Calculated properties

compound; system; method; remark; result
ZnO; Te_{O}, spin-polarized, total moment 0 μB at charge state +6 and 1 μB at charge state +5; DFT (r2SCAN); "the same atoms are lower as another defect; it has rearranged away from the named sites; one charge is never the lowest (negative U); an unsure charge correction; one vibration describes it poorly; from an extrapolated curve; such barriers missed their lab check, and real ones can be far lower"; "electron capture barrier Eb (classical, CCD, initial charge state q = +6) 0.33 eV; Marcus-theory energy barrier to electron capture, initial charge +6 0.10 eV; classical h⁺ capture barrier (CCD curve crossing, q_initial = +5) 1.01 eV; nonradiative hole capture barrier in the Marcus approximation, charge state +5 before capture 0.44 eV"
reaction ReF₆(g) + SiH₃N(CH₃)₂(g) → Re(N(CH₃)₂)F₅(g) + SiH₃F(g) (ligand exchange); -; ωB97X-D3(BJ); -; "r(Re–F) of the reacting bond in the first reactant 1.82 Å; Mayer bond order in reactant 1 of the Re–F bond involved in the reaction 1.07; Hirshfeld charge of Re in the first reactant 0.92 e; Si–N bond length (reacting bond, second reactant) 1.72 Å; Mayer bond order (MBO) of the reactive Si–N bond in the second reactant 1.11; q_Hirshfeld(Si) in reactant 2 0.34 e"
reaction Ir(MeCp)(cod)* → Ir(cyclo[CCH2CH2CHCHCH2CH2CH])(MeCp)* + H* on Ir(211) precovered with 5.5 H per nm²; 1.82 nm² cell, cod: 1,5-cyclooctadiene; optB88-vdW//rev-vdW-DF2; "the same calculation in rev-vdW-DF2 missed its lab check on clean surfaces' barriers; the barrier may be far too high, as the path may not begin at the reactant's lowest pose; any barrier to entering the layer is left out"; TS energy vs. gas-phase reactant -2.16 eV
SiOₓ glass (x = 1.5, simulated as Si₄₄O₆₆); reaction Si-O + HCl → Si-Cl + H-O of one molecule with one Si-O bond, single typical site, bond length 1.63 Å, target Si coordination: 4 O, leaving O coordination: 2 Si, bond angle at O: 156°, molecule alongside but not yet reacted; r2SCAN+rVV10; the glass is a bond-switching model; "Bader effective charge of the Si being attacked 3.28 e; Bader charge on the leaving O atom -1.65 e; net atomic charge of the molecule's Cl from Bader analysis -0.35 e; transferred-H Bader charge 0.35 e"